DFT results

Within DD-r2SCAN, a Ta atom occupying a Hf lattice site in m-HfO2 (in its lowest form at each charge) (remark: not checked against measurements) is found to have a relaxation volume (charge 0) of -1.0 Å³.
Within HSE06 hybrid DFT, a He interstitial defect in 3C-SiC (space group F-43m) (in the lowest form on its migration path) (remark: not checked against measurements) is found to have a relaxation volume (charge 0) of 3.8 Å³.
A defect pair of a P atom occupying a Ge lattice site and an O interstitial defect in zincblende SiGe (an ordered alloy, in its lowest form at each charge) was studied in DD-r2SCAN (remark: not checked against measurements), where its relaxation volume (charge -1, Fermi level at the valence band top) equals -0.2 Å³, its relaxation volume (charge -1, Fermi level at the conduction band bottom) equals 2.5 Å³, its slope of the formation energy with tensile biaxial strain in the (001) plane (charge -1, Fermi level at the valence band top, minimum over orientations) equals -20 meV/%, its slope of the formation energy with tensile biaxial strain in the (001) plane (charge -1, Fermi level at the valence band top, maximum over orientations) equals 43 meV/%, its slope of the formation energy with tensile strain under uniaxial stress along [110] (charge -1, Fermi level at the valence band top, minimum over orientations) equals -10 meV/% and its slope of the formation energy with tensile strain under uniaxial stress along [110] (charge -1, Fermi level at the valence band top, maximum over orientations) equals 37 meV/%.
Within DD-r2SCAN, a Pt-vacancy complex in Si (in its lowest form at each charge) is found to have a relaxation volume (charge -2, Fermi level at the valence band top) of -40.4 Å³, a relaxation volume (charge -2, Fermi level at the conduction band bottom) of -34.9 Å³, a slope of the formation energy with tensile biaxial strain in the (001) plane (charge -2, Fermi level at the valence band top) of 315 meV/%, a slope of the formation energy with tensile strain under uniaxial stress along [110] (charge -2, Fermi level at the valence band top, minimum over orientations) of 70 meV/% and a slope of the formation energy with tensile strain under uniaxial stress along [110] (charge -2, Fermi level at the valence band top, maximum over orientations) of 225 meV/%.
A Co atom occupying a Ge lattice site in rutile GeO2 (space group P4_2/mnm) (in its lowest form at each charge) was studied in HSE06 hybrid DFT (remark: not checked against measurements), where its relaxation volume (charge 0) equals -2.2 Å³.
A N interstitial defect in β-Ga2O3 (space group C2/m) (in the lowest form on its migration path) was studied in DFT (PBEsol) (remark: a rival form or path lies close; not checked against measurements), where its relaxation volume (charge +3, Fermi level at the valence band top) equals 9.5 Å³ and its relaxation volume (charge +3, Fermi level at the conduction band bottom) equals 31.5 Å³.
Within HSE06 hybrid DFT, a defect pair of an As vacancy defect and a H interstitial defect in CuAu-I ordered InGaAs2 (an ordered alloy, in its lowest form at each charge) (remark: not checked against measurements) is found to have a relaxation volume (charge 0) of -9.2 Å³, a slope of the formation energy with tensile biaxial strain in the (001) plane (charge 0) of 101 meV/%, a slope of the formation energy with tensile strain under uniaxial stress along [100] of the tetragonal cell (charge 0, minimum over orientations) of -32 meV/% and a slope of the formation energy with tensile strain under uniaxial stress along [100] of the tetragonal cell (charge 0, maximum over orientations) of 131 meV/%.
A defect pair of a Cl atom occupying an O lattice site and interstitial O in corundum (Al2O3) (in its lowest form at each charge) was studied in r2SCAN meta-GGA (remark: not checked against measurements), where its relaxation volume (charge +1, Fermi level at the valence band top) equals 21.7 Å³, its relaxation volume (charge +1, Fermi level at the conduction band bottom) equals 29.7 Å³, its slope of the formation energy with tensile biaxial strain in the (001) plane (charge +1, Fermi level at the valence band top) equals -508 meV/%, its slope of the formation energy with tensile strain under uniaxial stress along [100] (charge +1, Fermi level at the valence band top, minimum over orientations) equals -244 meV/% and its slope of the formation energy with tensile strain under uniaxial stress along [100] (charge +1, Fermi level at the valence band top, maximum over orientations) equals -112 meV/%.
A Bi atom occupying an In lattice site in bixbyite In2O3 (space group Ia-3) (in its lowest form at each charge) was studied in r2SCAN meta-GGA (remark: not checked against measurements), where its relaxation volume (charge +2, Fermi level at the valence band top) equals 5.1 Å³, its relaxation volume (charge +2, Fermi level at the conduction band bottom) equals 15.9 Å³, its slope of the formation energy with tensile biaxial strain in the (001) plane (charge +2, Fermi level at the valence band top) equals -54 meV/%, its slope of the formation energy with tensile strain under uniaxial stress along [110] (charge +2, Fermi level at the valence band top, minimum over orientations) equals -32 meV/% and its slope of the formation energy with tensile strain under uniaxial stress along [110] (charge +2, Fermi level at the valence band top, maximum over orientations) equals -4 meV/%.
Within DFT (PBEsol), a C interstitial defect in AlN (in the lowest form on its migration path) (remark: a rival form or path lies close; not checked against measurements) is found to have a relaxation volume (charge +2, Fermi level at the valence band top) of 12.8 Å³ and a relaxation volume (charge +2, Fermi level at the conduction band bottom) of 26.0 Å³.
A defect pair of a Si atom occupying a Ga lattice site and a H interstitial defect in GaN (in its lowest form at each charge) was studied in HSE06 hybrid DFT (remark: not checked against measurements), where its relaxation volume (charge 0) equals -2.7 Å³, its slope of the formation energy with tensile biaxial strain in the (001) plane (charge 0) equals 84 meV/%, its slope of the formation energy with tensile strain under uniaxial stress along [100] (charge 0, minimum over orientations) equals 11 meV/% and its slope of the formation energy with tensile strain under uniaxial stress along [100] (charge 0, maximum over orientations) equals 37 meV/%.
B interstitial migration in TiSi2 (space group Fddd) (at the highest saddle for diffusion in three dimensions, B next to 4 Si and 1 Ti, host Si displaced off the lattice sites) was studied in r2SCAN meta-GGA (remark: rough, from a coarse k-mesh), where its relaxation volume equals 8.7 Å³.
Within HSEsol, a Mg atom occupying a Si lattice site in α-quartz SiO2 (in its lowest form at each charge) (remark: not checked against measurements) is found to have a relaxation volume (charge -2, Fermi level at the valence band top) of 15.4 Å³, a relaxation volume (charge -2, Fermi level at the conduction band bottom) of -18.0 Å³, a slope of the formation energy with tensile biaxial strain in the (001) plane (charge -2, Fermi level at the valence band top) of -72 meV/%, a slope of the formation energy with tensile strain under uniaxial stress along [100] (charge -2, Fermi level at the valence band top, minimum over orientations) of -48 meV/% and a slope of the formation energy with tensile strain under uniaxial stress along [100] (charge -2, Fermi level at the valence band top, maximum over orientations) of 0 meV/%.